Within r2SCAN, Ru diffusion along the coincidence interface of Cu(111) with Si-terminated 3C-SiC(111) (matched at 13:9 surface cells, rotated by 13.9°, SiC strained by -1.4% and -1.4%) (remark: this method missed its lab check; an idealized interface; may depend on the cell's width) is found to have an energy of the Ru_Cu–V_Cu pair relative to the most stable Ru state there of 0.94 eV.